Computed values

- ScInN2 (R-3m), neutral Sc-on-In antisite, 32-atom cell: PBE mean outward shift of the defect site's first shell of neighbours -0.041 Å, largest shift of a host atom 0.060 Å
- MnFePtNi (P4mm, No. 99), neutral platinum vacancy (V_Pt), 32-atom cell: PBEsol mean outward shift of the defect site's first shell of neighbours -0.050 Å, largest shift of a host atom 0.060 Å
- PtPd₂ (P3̄m1, No. 164), neutral palladium vacancy (V_Pd) (next to 9 Pd and 3 Pt), 24-atom cell: r2SCAN mean outward shift of the defect site's first shell of neighbours -0.030 Å, largest shift of a host atom 0.066 Å
- Ti₃Sn (Pm3̄m, No. 221), neutral tin vacancy (V_Sn), 32-atom cell: PBEsol mean outward shift of the defect site's first shell of neighbours -0.004 Å, largest shift of a host atom 0.004 Å
- InAl3O6 (R3), neutral Al-on-In antisite, 40-atom cell: PBE mean outward shift of the defect site's first shell of neighbours -0.157 Å, largest shift of a host atom 0.218 Å
- Ti4InAlN2 (P-6m2), neutral Ti vacancy (site 1 of 2), 32-atom cell: PBE mean outward shift of the defect site's first shell of neighbours 0.083 Å, largest shift of a host atom 0.090 Å
- Pb₄S₂SeTe (P2/m, No. 10), neutral lead vacancy (V_Pb) (next to 3 S, 2 Se and 1 Te), 32-atom cell: PBE mean outward shift of the defect site's first shell of neighbours 0.122 Å, largest shift of a host atom 0.282 Å
- PtPdSi2 (Pmn21), neutral Si vacancy (site 2 of 2), 32-atom cell: LDA mean outward shift of the defect site's first shell of neighbours -0.004 Å, largest shift of a host atom 0.112 Å
- LaAs3O9 (C2221), neutral O vacancy (site 5 of 5), 26-atom cell: PBEsol mean outward shift of the defect site's first shell of neighbours -0.202 Å, largest shift of a host atom 0.206 Å
- ScGa3O6 (Cm), neutral O vacancy (next to 3 Ga), 30-atom cell: PBE mean outward shift of the defect site's first shell of neighbours -0.189 Å, largest shift of a host atom 0.365 Å
- GaNbC₂ (P6₃mc, No. 186), neutral gallium vacancy (V_Ga), 32-atom cell: PBE mean outward shift of the defect site's first shell of neighbours 0.317 Å, largest shift of a host atom 0.663 Å
- Ru (Fm3̄m, No. 225), neutral monovacancy (V_Ru), 27-atom cell: PBE mean outward shift of the defect site's first shell of neighbours 0.031 Å, largest shift of a host atom 0.031 Å
- ordered Ge₁.₅Si₁.₅N₄ (Pm, No. 6), neutral germanium vacancy (V_Ge) (site 3 of 3), 28-atom cell: PBE mean outward shift of the defect site's first shell of neighbours 0.075 Å, largest shift of a host atom 0.175 Å
- K₄IrO₄ (I4/m, No. 87), neutral iridium vacancy (V_Ir), 36-atom cell: PBEsol mean outward shift of the defect site's first shell of neighbours 0.722 Å, largest shift of a host atom 0.723 Å
- ThSbSe (P4/nmm), neutral Se vacancy, 24-atom cell: r2SCAN mean outward shift of the defect site's first shell of neighbours 0.027 Å, largest shift of a host atom 0.070 Å
- ScTaN2 (P63/mmc), neutral Sc vacancy, 32-atom cell: PBE mean outward shift of the defect site's first shell of neighbours 0.080 Å, largest shift of a host atom 0.084 Å
- Sc2InAl3N6 (Cm), neutral N vacancy (next to 2 Al, 2 In and 2 Sc), 36-atom cell: r2SCAN mean outward shift of the defect site's first shell of neighbours 0.015 Å, largest shift of a host atom 0.185 Å
- wurtzite ZnO (P63mc), neutral O vacancy, 36-atom cell: PBE mean outward shift of the defect site's first shell of neighbours -0.184 Å, largest shift of a host atom 0.216 Å
- PbTiSb₂ (R3m, No. 160), neutral lead vacancy (V_Pb), 28-atom cell: PBE mean outward shift of the defect site's first shell of neighbours -0.395 Å, largest shift of a host atom 0.692 Å
- ordered NiSi₀.₂₅Ge₀.₇₅ (Pm, No. 6), neutral silicon vacancy (V_Si), 32-atom cell: PBEsol mean outward shift of the defect site's first shell of neighbours 0.068 Å, largest shift of a host atom 0.158 Å
- InGa₂Al₃N₆ (P3m1, No. 156), neutral indium-on-aluminum antisite defect (In_Al) (site 2 of 3), 36-atom cell: PBE mean outward shift of the defect site's first shell of neighbours 0.210 Å, largest shift of a host atom 0.213 Å
- rock-salt PbTe (Fm-3m), neutral Te-on-Pb antisite, 32-atom cell: PBEsol mean outward shift of the defect site's first shell of neighbours -0.005 Å, largest shift of a host atom 0.014 Å
- InGa₅N₆ (P3m1, No. 156), neutral gallium vacancy (V_Ga) (site 2 of 5), 36-atom cell: PBE mean outward shift of the defect site's first shell of neighbours 0.240 Å, largest shift of a host atom 0.332 Å
- TiW (Cmmm, No. 65), neutral titanium vacancy (V_Ti), 32-atom cell: PBE mean outward shift of the defect site's first shell of neighbours -0.134 Å, largest shift of a host atom 0.208 Å
- MgAg₂ (C2/m, No. 12), neutral magnesium vacancy (V_Mg), 36-atom cell: PBE mean outward shift of the defect site's first shell of neighbours -0.035 Å, largest shift of a host atom 0.115 Å
- Zr₂CN (P3̄m1, No. 164), neutral carbon vacancy (V_C) (site 1 of 2), 36-atom cell: PBE mean outward shift of the defect site's first shell of neighbours 0.107 Å, largest shift of a host atom 0.127 Å
- MnNiF4 (Cmmm), neutral F vacancy (next to 2 Mn and 1 Ni), 24-atom cell: PBEsol mean outward shift of the defect site's first shell of neighbours -0.156 Å, largest shift of a host atom 0.323 Å
- corundum-type In2O3 (R-3c), neutral O vacancy, 30-atom cell: PBEsol mean outward shift of the defect site's first shell of neighbours -0.072 Å, largest shift of a host atom 0.234 Å
- ordered Ga₀.₄Al₀.₆Sb (Imm2, No. 44), neutral aluminum-on-gallium antisite defect (Al_Ga), 30-atom cell: r2SCAN mean outward shift of the defect site's first shell of neighbours 0.011 Å, largest shift of a host atom 0.013 Å
- Ca₂AsCl (P3m1, No. 156), neutral chlorine vacancy (V_Cl), under +1.5% of biaxial strain in the (0001) plane (on the ordered crystal's own axes), 36-atom cell: PBEsol mean outward shift of the defect site's first shell of neighbours 0.024 Å, largest shift of a host atom 0.073 Å
- ordered Sn₀.₁₂₅Ge₀.₆₂₅Si₀.₂₅ (R3m, No. 160), neutral silicon-on-germanium antisite defect (Si_Ge) (site 4 of 5), 32-atom cell: PBE mean outward shift of the defect site's first shell of neighbours -0.040 Å, largest shift of a host atom 0.045 Å
- PtPdTe4 (P21/c), neutral Pt vacancy, 24-atom cell: PBEsol mean outward shift of the defect site's first shell of neighbours -0.063 Å, largest shift of a host atom 0.095 Å